| compound | system | functional | remark | thermochemical threshold at 0 K [eV] |
|---|---|---|---|---|
| gas-phase reaction e + Te(SiH₃)Cl → Te(SiH₃) + Cl⁺ + 2e | - | ωB97M-V//ωB97X-D3(BJ) | not checked against measurements | 15.48 |
| the gas-phase dissociative electron attachment e⁻ + SiH3(nBu) → SiH2(nBu) + H⁻ | - | CCSD(T)//ωB97X-D3(BJ) | not checked against measurements | 3.23 |
| gas-phase dissociative ionization e⁻ + Ni(C2Me2)(CO)3 → Ni(C2Me2)(CO)2 + CO⁺ + 2 e⁻ | C2Me2: 2-butyne | B2GP-PLYP-D3(BJ)//ωB97X-D3(BJ) | not checked against measurements | 15.10 |
| gas-phase ion-pair formation e⁻ + InH2(tBu) → InH(tBu)⁺ + H⁻ + e⁻ | - | PBE0-D3(BJ)//ωB97X-D3(BJ) | not checked against measurements | 8.21 |
| dissociative electron ionisation of isolated Si(NH₂)₃ (products: Si(NH₂)₂, NH₂⁺, 2 e⁻) | - | PBE0-D3(BJ)//ωB97X-D3(BJ) | not checked against measurements | 13.57 |
| the gas-phase dissociative electron attachment e⁻ + Ir(C5Me5)(cod) → Ir(cod)⁻ + C5Me5 | cod: 1,5-cyclooctadiene | PBE0-D3(BJ)//ωB97X-D3(BJ) | not checked against measurements | 4.56 |
| gas-phase dissociative ionization e⁻ + VCl3(SMe) → VCl2(SMe)⁺ (rearranged) + Cl + 2 e⁻ | - | B2GP-PLYP-D3(BJ)//ωB97X-D3(BJ) | not checked against measurements | 11.84 |
| gas-phase dissociative ionization e⁻ + ZnMe2(NCMe) → ZnMe2⁺ + MeCN + 2 e⁻ | NCMe: acetonitrile | ωB97M-V//ωB97X-D3(BJ) | not checked against measurements | 9.19 |
| gas-phase dissociative electron attachment e⁻ + PhOMe → Ph + OCH3⁻ | parent molecule: anisole | B2GP-PLYP-D3(BJ)//ωB97X-D3(BJ) | not checked against measurements | 2.79 |
| the gas-phase dissociative ionization e⁻ + Y(SiH3)Cl2 → YCl2⁺ + SiH3 + 2 e⁻ | - | r2SCAN-D4//ωB97X-D3(BJ) | not checked against measurements | 8.82 |
| the gas-phase dissociative electron attachment e⁻ + CFClBrI → CFBrI + Cl⁻ | - | B2GP-PLYP-D3(BJ)//ωB97X-D3(BJ) | not checked against measurements | -0.44 |
| gas-phase dissociative electron attachment e⁻ + CoCl2(NHMe2) → CoCl(NHMe2) + Cl⁻ | - | B2GP-PLYP-D3(BJ)//ωB97X-D3(BJ) | not checked against measurements; spin-contaminated | 0.01 |